{"compound": "monoclinic Li₅TaO₅", "space_group": "#12", "system": "Tm(Li) defect, site 4i at 0.29 0 0.15", "method": "r²SCAN with HSE06 band edges", "remark": "further charges may be stable; 4f levels left out", "(2+/1+) level relative to the valence band maximum [eV]": 4.38, "(2+/1+) level's depth below the conduction band minimum [eV]": 0.98}
{"compound": "monoclinic Ni₃PtSi₄", "space_group": "#11", "system": "dilute Ga solute", "method": "DFT-r2SCAN", "remark": "it replaces Si", "enthalpy of dissolution per solute atom at saturation [eV]": 0.23, "volume change [Å³ per solute atom]": 1.6}
{"compound": "hexagonal SrScSi₄N₇", "space_group": "#186", "system": "(101̄0) surface plane, terminated by N over SrSi (out of SrScSi), 2 N, Sc (out of SrScSi), 2 Si, 2 N and Si₂N₃, from the bulk band edges", "method": "DFT-HSE06", "IP [eV]": 4.9}
{"compound": "chalcopyrite-type BeSiP₂", "system": "v(P) defect", "method": "r²SCAN with HSE06 band edges", "zero-phonon transition energy for hole capture by the q = 0 defect [eV]": 1.10, "Franck–Condon relaxation energy on hole trapping by the 0 charge state [eV]": 0.19, "⟨ħω⟩ (h⁺ capture, initial q = 0) [meV]": 40, "lower-bound Huang-Rhys factor for capture of a hole by the defect with charge 0": 4.7, "classical nonradiative hole-trapping barrier (defect charge 0 before capture) [eV]": 1.11, "free-to-bound emission peak (radiative hole capture, initial q = 0) [eV]": 0.91}